When interstitial Si in wurtzite GaN [P63mc] (charge +4) is calculated with GGA-PBEsol, the on-site IFC of Si (softest axis) is 25.6 eV/Å², the middle eigenvalue of the on-site force-constant matrix of Si is 26.0 eV/Å² and the Si self-force constant along the stiffest principal axis is 38.1 eV/Å².

We ran HSE on Si incorporated on the B sublattice (Si_B) in cubic boron nitride (in the q = +1 charge state) and found that its isotropic on-site force constant of Si is 49.5 eV/Å².

We ran HSE on Si on As's site in zinc-blende AlAs [F-43m] (charge -1) and found that its isotropic on-site force constant of Si is 12.6 eV/Å².